Computed values

formula, system, method, remark, harmonic wavenumber (intensity-weighted mean) [cm-1]
α-cristobalite SiO₂(101) surface with 4.9 single silanol groups per nm², "band of the C-H stretch of CH bonded to two C and Mg (5 modes per cell) at the reacting site after the step O-SiMe3* + MgCp2 → O-Mg(C5H5)* + Si(C5H5)Me3 (earlier: SiMe3(NMe2) binds at O-H and loses NMe2 as HNMe2), cell area 1.6 nm²", rev-vdW-DF2, such values missed their lab check in r2SCAN+rVV10; the product may have lower forms, 3117